Simulation summary

compound & case & theory & remark & result \\
\hline
gas-phase dissociative ionization e⁻ + MoCp(CO) → MoCp⁺ + CO + 2 e⁻ & - & PBE0-D3(BJ)//ωB97X-D3(BJ) & not checked against measurements; a ground state's spin is unsure & 0 K thermochemical threshold energy 8.14 eV \\
electron-impact ion-pair formation from gas-phase BFCl giving BCl⁺ and F⁻ & - & B2GP-PLYP-D3(BJ)//ωB97X-D3(BJ) & not checked against measurements & 0 K thermochemical threshold energy 11.86 eV \\
B in place of one Mo atom in the top plane of the Mo(100) surface & - & RPBE on rescaled rev-vdW-DF2 geometries & the same calculation in rev-vdW-DF2 missed its lab check on pure metals; run without spin, though it may be magnetic & substitution energy of B for Mo (B referenced to gas-phase BH$_3$ minus 3/2 H$_2$, Mo to solid Mo) -1.32 eV; segregation energy relative to the equivalent site 4.6 Å below the surface (negative if this site is favored) -2.79 eV \\
interstitial O in amorphous In-Ga-Zn-O with an In:Ga:Zn atomic ratio of 1:1:2 & peroxide configuration when the defect charge is 0, one O coordinated by two Ga (1.97, 2.05 Å), the other by Ga (1.92 Å) and Zn (1.95 Å) & DD-PBE0 & a learned potential made the glass; not checked against measurements, and a related check on crystals missed; one site in one model; includes a lasting rearrangement of the glass & charge-state transition level (0/−2) under the CBM 1.15 eV; charge-state transition level (0/−2) referenced to the VBM 2.35 eV \\
interstitial Al in amorphous Y$_2$Si$_2$O$_7$ & ground-state site in each structural model, averaged over models & r2SCAN+rVV10 on r2SCAN geometries & not checked against measurements; a learned potential made the glass; a charge between them is left out, as it didn't stay on the guest & charge-state transition level (+3/+1) referenced to the VBM 3.51 eV \\
α-cristobalite SiO2(101) with 4.9 single silanols per nm² & Hf atom (in Cl3GaHHfO2; bonded to O and 3 Cl, and to O of the surface) of the adsorbed product of the step Ga-O-H* + HfCl4 → Ga-O-HfCl3* + HCl (earlier: GaMe3 binds at O-H and loses Me as CH4, then H2O replaces the grafted group's Me with OH, releasing CH4 (twice)), coverage 0.61 per nm² & HSE06 ΔSCF on r2SCAN+rVV10 geometries & not checked against measurements; the product may have lower forms; less sure for a transition metal in a compound & Hf 4f7/2 core-level shift with respect to Hf bound to 4 Cl atoms in gaseous HfCl$_4$ -1.63 eV \\
Σ75 (7-51)[11-2] symmetric tilt grain boundary in rock-salt MgO & - & HSE06 hybrid DFT & not checked against measurements & GB energy 2.214 J/m² \\
plasma-free ALD of ruthenium on (0001)-oriented ruthenium (first pulse Ru(C$_6$H$_6$)(chd), second pulse NH$_3$) & doses: 10 Pa for 2 s then 100 Pa for 10 s, with 5 s purges, chd: 1,3-cyclohexadiene & a mean-field microkinetic model on optB88-vdW//rev-vdW-DF2 (worse than guessing on published processes) & this model missed its lab check; the model has no sink for the precursor's carbon, so any that stays limits growth; no growth of Ru, with solid C favoured; that may be false, as this functional puts deposition too far uphill; a gap in growth may be false, as a full layer can jam in the model & net Ru atom uptake per ALD cycle at 100 °C 0.00 atoms/nm²; net Ru atom uptake per ALD cycle at 200 °C 0.00 atoms/nm²; net Ru atom uptake per ALD cycle at 300 °C 0.00 atoms/nm² \\